Simulation summary

[DFT (r2SCAN)] WRh3 (space group P63/mmc), Ti substituting for W, 1 in 6: substitutional energy = -1.89 eV
[r2SCAN+D3(BJ)] trigonal Al8AsSb7 (space group P3m1), point defect Se_Sb (site 2 of 7), 1-in-21 replacement (remark: doubtful): substitutional energy = -0.04 eV
[DFT (PBEsol)] Gd7RuI12 (space group R-3), Hf substituting for Gd (6-fold site), 1 in 14 (remark: doubtful): substitutional energy = 2.60 eV
[optB88-vdW] CdHgSe2 (space group P1), Al substituting for Hg (site 1 of 2), 1 in 8 (remark: doubtful: it includes the strain energy of another functional's geometry): substitutional energy = -1.61 eV
[DFT (r2SCAN)] orthorhombic Al6Co3NiRu2 (space group Pmmm), point defect Ga_Al (next to 6 Al, 4 Co, 2 Ni and 2 Ru), 1-in-12 replacement (remark: doubtful): substitutional energy = 0.50 eV
[hybrid DFT (HSE06)] monoclinic Nb5P8Ta3 (space group Cm), point defect Bi_P (site 4 of 8), 1-in-16 replacement: substitutional energy = 4.25 eV
[DFT (PBEsol)] TaRuCu2 (space group I4/mmm), Ni substituting for Ru, 1 in 9: substitutional energy = 0.28 eV
[DFT (PBEsol)] orthorhombic AgCu7 (space group Fmmm), point defect Co_Cu (site 2 of 3), 1-in-28 replacement: substitutional energy = 0.61 eV
[rMS-RPBEl] orthorhombic Cd4STe3 (space group Pmm2), point defect Al_Cd (next to 4 Te), 1-in-16 replacement (remark: doubtful: it includes the strain energy of another functional's geometry): substitutional energy = 0.68 eV
[r2SCAN-L] orthorhombic IrTa4W3 (space group Pmmm), point defect Ti_Ta (next to 2 Ir and 6 W), 1-in-16 replacement (remark: doubtful: it includes the strain energy of another functional's geometry): substitutional energy = -0.09 eV
[MACE-MPA-0 (machine-learned potential)] BaCaAg2As2 (space group P-3m1), Zn substituting for Ag, 1 in 8: substitutional energy = 0.02 eV
[DFT (PBEsol)] L12 Ir3Ti, point defect As_Ir, 1-in-24 replacement: substitutional energy = 0.26 eV
[SevenNet-l3i5+D3(BJ) (machine-learned potential)] orthorhombic cesium lead bromide (CsPbBr3) (space group Cmcm), point defect Se_Br (4-fold site), 1-in-18 replacement: substitutional energy = 2.03 eV
[PET-OMat-S (machine-learned potential)] orthorhombic Ca5GePd2 (space group Fmmm), point defect Ni_Pd, 1-in-8 replacement: substitutional energy = 1.30 eV
[OFR2] tetragonal IrSi3U (space group I4mm), point defect Pt_Ir, 1-in-5 replacement (remark: doubtful: it includes the strain energy of another functional's geometry): substitutional energy = 0.25 eV
[MACE-MPA-0 (machine-learned potential)] cubic manganese mononitride (MnN) (space group Fm-3m), point defect Se_N, 1-in-16 replacement (remark: not the ground state): substitutional energy = 2.85 eV
[hybrid DFT (HSE06)] cubic BiIrTi6 (space group Pm-3), point defect Ni_Ir, 1-in-4 replacement: substitutional energy = 2.19 eV
[PET-OMat-S+D3(BJ) (machine-learned potential)] monoclinic P5Sb (space group Cm), point defect Te_P (site 2 of 5), 1-in-30 replacement: substitutional energy = 0.62 eV
[hybrid DFT (HSE06)] Ca2RuNiGe2 (space group P-4m2), Fe substituting for Ru, 1 in 4 (remark: doubtful: it includes the strain energy of another functional's geometry): substitutional energy = 0.81 eV
[hybrid DFT (HSE06)] tetragonal F2Sr2Te2Zn (space group P-4m2), point defect O_F (site 2 of 2), 1-in-8 replacement (remark: doubtful: it includes the strain energy of another functional's geometry): substitutional energy = 2.71 eV
[BEEF-vdW] CaLaGaSi (space group Amm2), Ge substituting for Si, 1 in 7 (remark: doubtful: it includes the strain energy of another functional's geometry): substitutional energy = -0.28 eV
[DFT (PBEsol)] Ba5Co5O14 (space group P-3m1), C substituting for O (site 1 of 3), 1 in 14 (remark: doubtful): substitutional energy = 5.33 eV
[DFT (PBEsol)] tetragonal AsGa4Sb3 (space group P-4m2), point defect Pb_Ga (next to 2 As and 2 Sb), 1-in-16 replacement (remark: doubtful): substitutional energy = 1.10 eV
[r2SCAN+rVV10] A15 V3Pt (space group Pm-3n), Cr substituting for Pt, 1 in 8: substitutional energy = 1.24 eV